DFT results

According to mBEEF, a (101)-oriented film of titanium antimonide (Ti₅Sb₃) (~7 Å thick, outermost Ti replaced by Hf) has an electronic density of states near the Fermi level (within about 0.2 eV) of 0.896 states/eV per atom.